{"formula": "plasma-free ALD of iridium on (111)-oriented iridium using cyclopentadienyliridium dicarbonyl and then (CH3)2NNH2", "case": "doses: 10 Pa for 2 s then 100 Pa for 10 s, with 5 s purges", "xc": "a mean-field microkinetic model on r²SCAN+rVV10//rev-vdW-DF2 (worse than guessing on published processes)", "remark": "this model missed its lab check; the precursor already loosens a ligand as it lands; the model has no sink for the precursor's carbon, so any that stays limits growth; no growth of Ir, with solid C favoured; that may be false, as this functional puts deposition too far uphill", "net GPC (Ir, 100 °C) [atoms/nm²]": 0.00, "net GPC (Ir, 200 °C) [atoms/nm²]": 0.00, "net GPC (Ir, 300 °C) [atoms/nm²]": 0.00, "net GPC (Ir, 400 °C) [atoms/nm²]": 0.00}